Simulation summary

## Pt₄CuAuIn₂ (P4/mmm), (1+1) SL
r²SCAN results
mean atomic volume: 16.2 Å3/atom

## MoPt3 (Pm-3m)
SevenNet-l3i5 (machine-learned potential) results
mean atomic volume: 15.7 Å3/atom